At the r²SCAN on HSE06 geometries level, a Ga-on-N antisite defect in wurtzite GaN (charge +3, spin 1/2, about Cs symmetry, nucleus: Ga with 2 N at 2.13 Å and 3 Ga at 2.38 to 2.39 Å, part of the defect and with the most spin) (remark: this charge is never the stable one; the sign means little, as η is near 1) shows a quadrupole coupling eQVzz/h of ⁶⁹Ga of 31.3 MHz.